Simulation summary

Formula	Symmetry	Case	Method	Remark	Result
ZrHfO<sub>4</sub>	Pc	F<sub>O</sub>-H<sub>i</sub>, on the O sublattice with 1 Hf and 2 Zr neighbours, average bond length 2.11 Å, total magnetization 0 μB for q = 0 and 1 μB for q = -1	HISS	one charge is never the lowest (negative U); the host also self-traps holes; such values missed their lab check	vertical optical emission energy, defect to valence band, charge -1 before capture 4.82 eV
monoclinic HfO<sub>2</sub>	P2<sub>1</sub>/c	C<sub>O</sub>-Si<sub>Hf</sub>, O sublattice position coordinated by 4 Hf atoms, mean separation 2.20 Å, total spin magnetization 1 μB (charge state +1), 0 μB (charge state 0)	DD-r2SCAN	it has rearranged away from the named sites; one charge is never the lowest (negative U); the host also self-traps holes; such values missed their lab check	vertical optical emission energy, defect to valence band, charge 0 before capture 2.86 eV; vertical valence-band-to-defect transition energy, initial charge +1 5.32 eV